Calculated properties

H_i in a-In-Si-O (In:Si = 14:1), charge state -1, H–In bond lengths 1.87, 2.08 and 2.44 Å, nearest H–O distance 2.30 Å / r²SCAN (remark: a learned potential made the glass; this method's wavenumbers just missed their lab check) / highest harmonic wavenumber of H: 1478 cm^-1 / Bader charge on H: -0.48 e
GaN(10$\bar{1}$0) with NH$_{2}$ singly capping each uppermost Ga and H singly capping each uppermost N, at an adsorbed HF loading of 8.1 per nm², 0.99 nm² slab cell / rev-vdW-DF2//r2SCAN+rVV10 / vacuum level shift relative to the unmodified surface, referenced to the electrostatic potential deep in the slab: -0.83 eV
amorphous oxide with a metal composition of In:Ga:Zn = 2:1:3, Zn atom (bonded to 4 O at 1.92 to 1.99 Å), quenched structure 6, no defects / r2SCAN with semicore states (remark: such values missed their lab check; a learned potential made the glass) / ⁶⁷Zn C_Q: 12.1 MHz
gas-phase protolysis Ir(cod)Cp + HCl → Ir(cod)Cl + CpH, cod: 1,5-cyclooctadiene / ωB97M-V//ωB97X-D3(BJ) (remark: this method missed its lab check on transition metals' reaction enthalpies) / enthalpy of reaction at 298 K: 110.4 kJ mol⁻¹ / reaction Gibbs free energy (T = 100 °C, p = 1 bar): 93.4 kJ mol⁻¹ / reaction Gibbs free energy (T = 200 °C, p = 1 bar): 89.0 kJ mol⁻¹ / reaction Gibbs free energy (T = 300 °C, p = 1 bar): 84.7 kJ mol⁻¹ / reaction Gibbs free energy (T = 400 °C, p = 1 bar): 80.5 kJ mol⁻¹
Ir(111), with a quarter layer of O in fcc hollows (2×2), band of the bend of CH bonded to two C and Ru (mixed with the skeletal bend at CH bonded to two C and Ru; the 6th highest in wavenumber of 6 such; 5 modes per cell) at the reacting site after the step RuCp2 → Ru(C5H5)* + C5H5*, 1.0 nm² cell / r2SCAN+rVV10 (remark: such values missed their lab check in r2SCAN+rVV10; the product may have lower forms) / harmonic wave number of the lowest-energy mode in the band: 811 cm^-1 / max. harmonic freq. in the band: 849 cm^-1
amorphous In-Ga-Zn oxide (In:Ga:Zn = 1:3:6), O atom (neighbours Ga at 1.84 Å (which has 4 O), Zn at 1.84 Å (3 O), Ga at 1.87 Å (4 O); 3.2 Å from the defect) at an O vacancy (charge +2; the missing O was bonded to 2 Ga and 1 Zn; nearest metals Ga at 1.8 Å, Zn at 1.9 Å, Ga at 2.7 Å, In at 3.1 Å and Zn at 3.1 Å), 1 eV broadening, energy scale calibrated to ZnO's measured peak / r2SCAN with half a core hole (remark: not checked against measurements; a learned potential made the glass) / X-ray absorption cross-section σ at O K-edge peak 1 of 4: 0.96 Mb / O K-edge XAS peak cross-section (peak 2 of 4): 1.08 Mb / O K-edge NEXAFS cross section at the 3rd of 4 maxima: 0.82 Mb / O K-edge absorption cross section at the 4th of 4 peaks: 0.59 Mb
rutile SnO2 (P42/mnm), Mn on Sn's site, neutral, 3 unpaired electrons, averaged over directions / HSE06 (partly with r2SCAN force constants) + T-matrix and Boltzmann transport (remark: the same calculation in r2SCAN missed its lab check; leaves out scattering by the defect's spin or reorientation) / k$_{L}$ (300 K, defect conc. 1e17 cm⁻³): 47.7 W/m-K / κ$_{lat}$(300 K) at a defect concentration of 1×10¹⁸ cm⁻³: 47.6 W/m-K / phonon contribution to the thermal conductivity at 300 K with 1 × 10¹⁹ defects per cm³: 46.9 W/m-K / κ$_{ph}$ (T = 300 K, N$_{def}$ = 1 × 10²⁰ cm⁻³): 41.5 W/m-K / lattice thermal conductivity κ$_{L}$ (300 K, 1e21 defects/cm³): 25.1 W/m-K
a-HfO$_{2}$/a-InGaZn$_{4}$O$_{7}$ stack, O atom (bonded to 2 Zn at 2.06 to 2.20 Å, 1 In at 2.14 Å and 1 Hf at 2.16 Å; 3.1 Å from the defect's centre; 1.0 Å into the amorphous InGaZn4O7 from the interface) at an O vacancy (charge +2; 0.6 Å into the amorphous InGaZn4O7 from the interface) in a stack / HSE (remark: one small model of the interface; includes a wider rearrangement of the stack) / O IAO charge (ground state): -1.08 e